crystal  symmetry  system  theory  lowest optical phonon frequency at Γ (imaginary shown as negative) [cm-1]  mean high-frequency relative permittivity  n∞ (orientational average)
Al2Se2ClBr  Pmm2  biaxially strained by +1.2% in the (001) plane  PBE+D3(BJ)  68.37  5.633  2.373